Computed values

formula; symmetry; method; unscreened plasma frequency along b [eV]; plasma energy along the c direction [eV]; maximum directional plasma frequency ωp,max [eV]
monoclinic TaS3; C2/m; r2SCAN+rVV10; 3.43; 0.70; 3.43